Calculated properties

Within r2SCAN-D4//ωB97X-D3(BJ), the reaction AsOF(g) → AsO(g) + F(g) (remark: not checked against measurements) is found to have a bond dissociation energy (BDE) at 0 K of 4.85 eV.
the gas-phase dissociation TiCp(OMe) → TiCp + OCH3 was studied in B2GP-PLYP-D3(BJ)//ωB97X-D3(BJ) (remark: not checked against measurements; a ground state's spin is unsure), where its bond dissociation energy (BDE) at 0 K equals 5.09 eV.
the reaction MoHF<sub>5</sub>(g) → MoHF<sub>4</sub>(g) + F(g) was studied in B2GP-PLYP-D3(BJ)//ωB97X-D3(BJ) (remark: not checked against measurements), where its bond dissociation energy (BDE) at 0 K equals 3.39 eV.
gas-phase SiH<sub>2</sub>(SH) fragmentation yielding SiH<sub>2</sub> and SH was studied in CCSD(T)//ωB97X-D3(BJ) (remark: not checked against measurements), where its bond dissociation energy (BDE) at 0 K equals 2.80 eV.
Within PBE0-D3(BJ)//ωB97X-D3(BJ), the gas-phase dissociation GeF4(SMe2) → GeF4 + Me2S (remark: not checked against measurements) is found to have a bond dissociation energy (BDE) at 0 K of 0.52 eV.
the gas-phase diatomic BiO dissociating to Bi + O was studied in r2SCAN-D4//ωB97X-D3(BJ) (remark: not checked against measurements), where its bond dissociation energy (BDE) at 0 K equals 3.68 eV.
gas-phase InFCl2 fragmenting into InCl2 and atomic fluorine was studied in PBE0-D3(BJ)//ωB97X-D3(BJ) (remark: not checked against measurements), where its bond dissociation energy (BDE) at 0 K equals 4.30 eV.
the gas-phase dissociation MgFCl → MgF + Cl was studied in ωB97M-V//ωB97X-D3(BJ) (remark: not checked against measurements), where its bond dissociation energy (BDE) at 0 K equals 4.80 eV.
the gas-phase dissociation InH(OEt) → In(OEt) + H was studied in B2GP-PLYP-D3(BJ)//ωB97X-D3(BJ) (remark: not checked against measurements), where its bond dissociation energy (BDE) at 0 K equals 0.73 eV.
the unimolecular gas-phase decomposition of Ag(PF<sub>3</sub>) to Ag + PF<sub>3</sub> was studied in r2SCAN-D4//ωB97X-D3(BJ) (remark: not checked against measurements), where its bond dissociation energy (BDE) at 0 K equals 0.25 eV.
Within B2GP-PLYP-D3(BJ)//ωB97X-D3(BJ), the gas-phase dissociation InMe2(NiPr2) → InMe(NiPr2) + CH3 (remark: not checked against measurements) is found to have a bond dissociation energy (BDE) at 0 K of 2.65 eV.
the gas-phase dissociation GaHEt2 → GaHEt + C2H5 was studied in ωB97M-V//ωB97X-D3(BJ) (remark: not checked against measurements), where its bond dissociation energy (BDE) at 0 K equals 2.98 eV.
Within ωB97M-V//ωB97X-D3(BJ), the reaction CH<sub>2</sub>FCF<sub>3</sub>(g) → CF<sub>3</sub>CHF(g) + H(g) (parent molecule: 1,1,1,2-tetrafluoroethane) (remark: not checked against measurements) is found to have a bond dissociation energy (BDE) at 0 K of 4.30 eV.
the gas-phase dissociation CCl2I2 → CCl2I + I was studied in r2SCAN-D4//ωB97X-D3(BJ) (remark: not checked against measurements), where its bond dissociation energy (BDE) at 0 K equals 1.38 eV.
the reaction InFCl<sub>2</sub>(g) → InFCl(g) + Cl(g) was studied in ωB97M-V//ωB97X-D3(BJ) (remark: not checked against measurements), where its bond dissociation energy (BDE) at 0 K equals 3.66 eV.
Within PBE0-D3(BJ)//ωB97X-D3(BJ), the reaction CF<sub>3</sub>CH<sub>2</sub>CF<sub>3</sub>(g) → CF<sub>3</sub>CH<sub>2</sub>CF<sub>2</sub>(g) + F(g) (parent molecule: 1,1,1,3,3,3-hexafluoropropane) (remark: not checked against measurements) is found to have a bond dissociation energy (BDE) at 0 K of 5.19 eV.